DFT results

At the r2SCAN level, cubic Ba2Sr2Au3 (I2_13) shows an interband ε_2 at 3 eV of 1.4 and an interband ε_2 at 5 eV of 6.3.
At the r2SCAN level, hexagonal La3IrIn3Ge2 (P-62m) shows an interband ε_2 at 3 eV of 20 and an interband ε_2 at 5 eV of 7.3.
At the r2SCAN level, AgBi2IrO6 (R3) shows an interband ε_2 at 3 eV of 2.7 and an interband ε_2 at 5 eV of 4.4.
At the r2SCAN+rVV10 level, ScSe3 (Cmcm) shows an interband ε_2 at 0.5 eV of 18, an interband ε_2 at 0.75 eV of 28, an interband ε_2 at 1 eV of 17, an interband ε_2 at 1.25 eV of 7.0, an interband ε_2 at 1.5 eV of 4.1 and an interband ε_2 at 2 eV of 2.4.
According to r2SCAN+rVV10, SrCa3Ni (Pmn21) has an interband ε_2 at 3 eV of 3.1 and an interband ε_2 at 5 eV of 1.6.
At the r2SCAN level, hexagonal Zr2NiSiP (P6_3/mmc) shows an interband ε_2 at 3 eV of 17 and an interband ε_2 at 5 eV of 9.9.
At the r2SCAN level, cubic MnAuZn2 (Fm-3m) shows an interband ε_2 at 3 eV of 12 and an interband ε_2 at 5 eV of 7.0.
At the r2SCAN level, monoclinic Rh6IrPd (C2/m) shows an interband ε_2 at 3 eV of 15 and an interband ε_2 at 5 eV of 4.1.
According to r2SCAN, Sc2TiAl9 (P4/mmm) has an interband ε_2 at 0.5 eV of 44, an interband ε_2 at 0.75 eV of 29, an interband ε_2 at 1 eV of 21, an interband ε_2 at 1.25 eV of 19, an interband ε_2 at 1.5 eV of 19 and an interband ε_2 at 2 eV of 29.
According to r2SCAN, tetragonal Nb2Ru5CuB2 (P4/mbm) has an interband ε_2 at 0.5 eV of 44, an interband ε_2 at 0.75 eV of 38, an interband ε_2 at 1 eV of 32, an interband ε_2 at 1.25 eV of 28, an interband ε_2 at 1.5 eV of 36 and an interband ε_2 at 2 eV of 32.
At the r2SCAN level, orthorhombic YAu4In (Cmmm) shows an interband ε_2 at 3 eV of 11 and an interband ε_2 at 5 eV of 5.7.
At the r2SCAN level, orthorhombic NbW2 (Fmmm) shows an interband ε_2 at 0.5 eV of 47, an interband ε_2 at 0.75 eV of 51, an interband ε_2 at 1 eV of 35, an interband ε_2 at 1.25 eV of 32, an interband ε_2 at 1.5 eV of 30 and an interband ε_2 at 2 eV of 23.
According to r2SCAN, rhombohedral Rh2AgSn4 (R-3m) has an interband ε_2 at 3 eV of 13 and an interband ε_2 at 5 eV of 6.6.
At the r2SCAN level, tetragonal YMgPd5Si2 (P4/mmm) shows an interband ε_2 at 0.5 eV of 29, an interband ε_2 at 0.75 eV of 25, an interband ε_2 at 1 eV of 33, an interband ε_2 at 1.25 eV of 26, an interband ε_2 at 1.5 eV of 34 and an interband ε_2 at 2 eV of 25.
At the r2SCAN level, Ti3Pt4 (R-3) shows an interband ε_2 at 0.5 eV of 78, an interband ε_2 at 0.75 eV of 53, an interband ε_2 at 1 eV of 40, an interband ε_2 at 1.25 eV of 39, an interband ε_2 at 1.5 eV of 30 and an interband ε_2 at 2 eV of 23.
At the r2SCAN level, Ti3Nb2Ir (Cmmm) shows an interband ε_2 at 0.5 eV of 115, an interband ε_2 at 0.75 eV of 62, an interband ε_2 at 1 eV of 41, an interband ε_2 at 1.25 eV of 32, an interband ε_2 at 1.5 eV of 27 and an interband ε_2 at 2 eV of 28.
At the r2SCAN level, hexagonal ScZrCd6 (P-6m2) shows an interband ε_2 at 0.5 eV of 68, an interband ε_2 at 0.75 eV of 47, an interband ε_2 at 1 eV of 40, an interband ε_2 at 1.25 eV of 26, an interband ε_2 at 1.5 eV of 21 and an interband ε_2 at 2 eV of 14.
At the r2SCAN level, monoclinic V2Rh6Ir (C2/m) shows an interband ε_2 at 3 eV of 22 and an interband ε_2 at 5 eV of 5.5.
According to r2SCAN, hexagonal LaNiAs (P-6m2) has an interband ε_2 at 0.5 eV of 6.4, an interband ε_2 at 0.75 eV of 7.3, an interband ε_2 at 1 eV of 29, an interband ε_2 at 1.25 eV of 20, an interband ε_2 at 1.5 eV of 18 and an interband ε_2 at 2 eV of 16.
According to r2SCAN, orthorhombic Zr3GaN (Cmcm) has an interband ε_2 at 3 eV of 12 and an interband ε_2 at 5 eV of 8.1.
According to r2SCAN, tetragonal SrZrTiIr2 (I-4m2) has an interband ε_2 at 3 eV of 11 and an interband ε_2 at 5 eV of 13.
At the r2SCAN level, hexagonal LaPt2Ga (P6_3/mmc) shows an interband ε_2 at 3 eV of 11 and an interband ε_2 at 5 eV of 7.6.
According to r2SCAN, L10 MnPd has an interband ε_2 at 0.5 eV of 1.1, an interband ε_2 at 0.75 eV of 6.4, an interband ε_2 at 1 eV of 21, an interband ε_2 at 1.25 eV of 33, an interband ε_2 at 1.5 eV of 37 and an interband ε_2 at 2 eV of 42.
At the r2SCAN+rVV10 level, monoclinic La6GeAs2S3 (C2/m) shows an interband ε_2 at 3 eV of 7.1 and an interband ε_2 at 5 eV of 7.0.